Calculated properties

GFN1-xTB (tight binding) run on trigonal Al1 Ga1 P2 (P3m1, #156), uniaxial [11-20] strain of +0.75% finished: energy relative to the unstrained structure = 0.375 meV atom⁻¹, longitudinal stress in uniaxial tension (+) or compression (−) = 0.742 GPa
MEAM (force field) run on MnFe (P4/mmm), -1.5% biaxial strain in the (100) plane (remark: without LO-TO splitting) finished: maximum zone-center phonon frequency (no LO-TO splitting) = 215 cm-1
PBEsol run on cubic Ag1 La1 (Pm-3m, #221) finished: calculated density = 7.756 g/cm³, nearest-neighbor distance averaged over all atoms = 3.250 Å, unit-cell edge length a = 3.752 Å, mean distance d_avg of the 8 nearest atoms from the Ag site = 3.250 Å; vs lab value: a = 3.79 Å (CsCl type)
r²SCAN run on tetragonal lead fluoride (P4_12_12, #92) finished: unit-cell edge length a = 5.109 Å, lattice constant c = 8.110 Å, calculated density = 7.694 g/cm³, nearest-neighbor distance averaged over all atoms = 2.325 Å; vs lab value: PbF2 (phase not stated): density 8.2 g/cm³ (given as relative density)
PBEsol run on La2ScAlO6 (R-3) finished: static k value = 33.7
vdW-DF-C09 run on monoclinic Hf1 O8 Ti2 W1 (Pm, #6), +1% (001) biaxial strain, out-of-plane dimension fixed (remark: doubtful) finished: density of electronic states g(E) within roughly 0.4 eV on either side of the Fermi level = 0.426 states/eV per atom
PET-MAD-S 1.6+D3(BJ) (machine-learned potential) run on tetragonal Mg1 O2 Zn1 (P-4m2, #115), +2.4% (100) biaxial strain, out-of-plane dimension fixed finished: frequency of the lowest Γ-point optical mode (negative values denote imaginary frequencies) = 187.2 cm-1
RPBE run on hafnium disulfide, freestanding sheet, εxx = +2%, other strain components zero, x ∥ shortest lattice vector finished: CBM depth below vacuum = 4.94 eV
MACE-MPA-0 (machine-learned potential) run on tetragonal Ag1 Ca2 Co1 (P4/mmm, #123), (001) plane strained biaxially by +1% finished: volume per atom = 23.1 A^3/atom
PBEsol run on tetragonal Nb1 O5 Ta1 (I4mm, #107), at p = 6 GPa finished: volume per atom = 18.1 A^3/atom
PBE run on hexagonal B3 Fe3 Ho1 (P6_3/mmc, #194) finished: unit-cell edge length a = 3.438 Å, lattice constant c = 16.39 Å
MACE-MPA-0+D3(BJ) (machine-learned potential) run on rutile (titanium dioxide) finished: Hill-averaged shear modulus GH = 99.85 GPa, isotropic Young's modulus in the Voigt–Reuss–Hill (VRH) scheme = 258.3 GPa, single-crystal elastic constant C11 = 251.8 GPa, single-crystal elastic constant C12 = 189.5 GPa, single-crystal elastic constant C13 = 144.8 GPa, single-crystal elastic constant C33 = 439.8 GPa; vs lab value: shear modulus 112.04 GPa (rutile, single crystal, 298 K, Hill average from single-crystal constants, ultrasonic pulse), Young's modulus 283 GPa (rutile, ceramic), C11 273 GPa (rutile, single crystal, 293 K), C12 178 GPa (rutile, single crystal, 298 K, adiabatic), C13 149 GPa (rutile, single crystal, 293 K), C33 484 GPa (rutile, single crystal, 293 K)
r2SCAN+D4 run on LaGaO3 (Imma), +1.5% biaxial strain in the (010) plane finished: energy relative to the unstrained structure = 5.376 meV atom⁻¹, ⟨σ∥⟩ (tension positive) = 4.823 GPa
PBE+U run on monoclinic Ba2 O4 V1 (P2_1/c, #14) finished: formation energy from the elements = -2.97 eV per atom
revPBE run on VNbS4, sheet finished: density of electronic states g(E) within roughly 0.2 eV on either side of the Fermi level = 0.453 states/eV per atom, spin polarisation in the vicinity of the Fermi level = -29.91 %, largest on-site spin moment = 0.905 μ_B
PBEsol run on cadmium selenide, freestanding sheet finished: ionization potential = 5.08 eV
PBEsol run on Pb2HgS3 (P3m1) finished: me* = 0.12 m0
PBE run on cubic F6 Hf1 Zn1 (Fm-3m, #225) finished: volume per atom = 16.8 A^3/atom
PBE run on orthorhombic C1 Cr1 N1 Ti1 (Pmmm, #47), (001) plane strained biaxially by -1.2% finished: density of electronic states g(E) within roughly 0.4 eV on either side of the Fermi level = 0.197 states/eV per atom, largest on-site spin moment = 2.257 μ_B, energy relative to the unstrained structure = 5.543 meV atom⁻¹, ⟨σ∥⟩ (tension positive) = -7.857 GPa
PBE run on monoclinic Ge2 O8 Pb1 Si1 (C2, #5) finished: formation energy from the elements = -1.65 eV per atom
LDA+U run on orthorhombic Br2 Ni2 O1 S1 (Pmm2, #25) finished: calculated band gap = 0.00 eV
PBEsol run on monoclinic Al2 Ga1 N4 Y1 (C2/m, #12) finished: volume per atom = 10.2 A^3/atom
PBE+U run on orthorhombic C7 Eu2 Re1 Tm1 (Cmcm, #63) finished: formation energy from the elements = 0.61 eV per atom
RPBE run on tetragonal S3 Te2 Zn5 (I4/mmm, #139) finished: calculated band gap = 0.00 eV
PBEsol+U run on rhombohedral Bi2 Fe1 O6 Sc1 (R3, #146), uniaxial [0001] strain of +1.2% finished: net magnetization = 0.50 μ_B/atom
PBEsol run on zinc-blende aluminum phosphide (F-43m, #216), uniaxial ε_[110] = -4.5%, ε⊥ = 0 finished: static k value = 10.3; vs lab value: unstrained AlP (zincblende, F-43m): static permittivity 9.8
PBEsol run on tetragonal beryllium (P4_2/mnm, #136) (remark: doubtful: it includes the strain energy of another functional's geometry) finished: total energy with respect to the body-centered cubic phase = -46.98 meV atom⁻¹
RPBE+SOC run on cubic germanium antimonide (Fm-3m, #225) (remark: doubtful) finished: D(EF) = 0.542 states/eV per atom
PBEsol run on Na4SnO3 (Cc), -1.6% biaxial strain in the (100) plane finished: reciprocal of the direction-averaged inverse hole effective mass = 1.936 m0, energy relative to the unstrained structure = 2.061 meV atom⁻¹, ⟨σ∥⟩ (tension positive) = -1.160 GPa
PBEsol run on AlB3N3P (Cm), +3% biaxial strain in the (001) plane, other dimensions held finished: energy relative to the unstrained structure = 21.34 meV atom⁻¹, ⟨σ∥⟩ (tension positive) = 11.08 GPa
PBEsol run on orthorhombic O9 Sr3 Ti1 Zr2 (Cmmm, #65) finished: incompressibility = 164 GPa
PBEsol run on rhombohedral Ge1 Mg2 O6 Sn1 (R3, #146), at p = 4 GPa finished: volume per atom = 10.3 A^3/atom